Simulation summary

Compound  Symmetry  System  Method  Remark  Result
(0001)-oriented α-Al2O3 with a hydroxylated surface (15.3 bridging OH sites/nm²)  -  band of the O-H stretch of hydrogen-bonded OH bonded to two Al (2 modes per cell) at the reacting site before the step O-H* + RuCp2 → O-Ru(C5H5)* + CpH, 1.4 nm² cell  r²SCAN+rVV10  -  bond length averaged over the stretching bonds 0.973 angstrom; bond-projected interatomic force constant in Cartesian coordinates 43.7 eV/Å²; hydrogen-bonded H···O separation 2.08 angstrom
Ga3AlP4  P-43m  Ag on Ga's site, an ordered alloy  DFT (r2SCAN)  -  silver Bader net charge at a total defect charge of +1 0.21 e; silver Bader net charge at a total defect charge of -2 0.10 e
diamond-cubic Ge  Fd-3m  Al on Ge's site next to In on Ge's site, net spin 1 μB at charge -1 and 0 μB at charge -2  hybrid DFT (HSE06)  the pair isn't bound at some charges; such energies were too low in their lab check  vertical photoluminescence energy for electron capture at charge -1 0.19 eV; E_abs for electron photoemission to the conduction band from q = -2 (vertical) 0.49 eV; classical (Franck-Condon) emission energy for radiative hole capture at charge -2 0.30 eV; E_abs for hole photoemission to the valence band from q = -1 (vertical) 0.61 eV
dangling bond of O3≡Si• type near the SiO2/Si0.5Ge0.5(001) interface (Si0.5Ge0.5 strained to Si)  -  3.6 Å into the amorphous SiO2 from interface 2, total charge 0, reaction: Si-H + H′2 → Si-H′ + HH′  hybrid DFT (HSE06)  one path at one site in one model; an end point may not be fully relaxed; this method missed its lab check  forward energy barrier 2.34 eV; activation energy for the reverse reaction, Ea,r 2.60 eV; ΔE = E_final − E_initial -0.27 eV
zinc selenide  -  molybdenum incorporated on the zinc sublattice  r²SCAN with HSE06 band edges  -  ZPL position for electron capture by a center of charge +2 1.51 eV; relaxation energy E_rel (electron capture, initial charge +2) 0.35 eV; ⟨ħω⟩ (e⁻ capture, initial q = +2) 20 meV; Huang–Rhys factor S (lower bound, electron capture, q = +2) 17.2; classical activation energy for non-radiative electron capture by a centre of charge +2 0.97 eV; FWHM at 300 K of the luminescence from electron capture by a centre of charge +2 0.32 eV
gaseous BiMe3  -  name: trimethylbismuth  G0W0@ωB97X-D3(BJ)//ωB97X-D3(BJ)  not checked against measurements  binding energy of occupied level 2 counted down from the HOMO, degenerate levels counted once 10.0 eV; binding energy of occupied level 3 counted down from the HOMO, degenerate levels counted once 13.7 eV; binding energy of occupied level 4 counted down from the HOMO, degenerate levels counted once 14.2 eV; binding energy of occupied level 5 counted down from the HOMO, degenerate levels counted once 17.3 eV; binding energy of occupied level 6 counted down from the HOMO, degenerate levels counted once 21.7 eV; binding energy of occupied level 7 counted down from the HOMO, degenerate levels counted once 22.8 eV
gaseous CoO2  -  name: cobalt dioxide  binary-encounter-Bethe (BEB) theory on G0W0 levels//ωB97X-D3(BJ)  not checked against measurements; a ground state's spin is unsure; spin-contaminated  maximum total electron-impact ionization cross section 6.61 Å²; peak position of the electron-impact ionization cross section 106 eV
Mo(110) (clean surface)  -  Cl atom (bonded to 3 Mo of the surface; one of 4 alike) of reacted GeCl4 (split into Ge (on Mo) and 4 × Cl (on Mo)), coverage 0.89 per nm²  PBEsol ΔSCF on r²SCAN+rVV10 geometries  its lab check passed, but had no case like this; other products may be lower  Cl 2p3/2 core-level binding energy relative to EF (calibrated against one experimental peak) 199.37 eV